Computed values

We ran r2SCAN on MoFeRa<sub>2</sub>O<sub>6</sub> (space group Fm-3m, cubic) and found that its net spin moment is 0.40 μB per atom.
We ran r2SCAN on Eu<sub>2</sub>CaTe<sub>3</sub> (space group P6<sub>3</sub>22, hexagonal) (remark: the magnetic order is undecided) and found that its net spin moment is 2.33 μB per atom.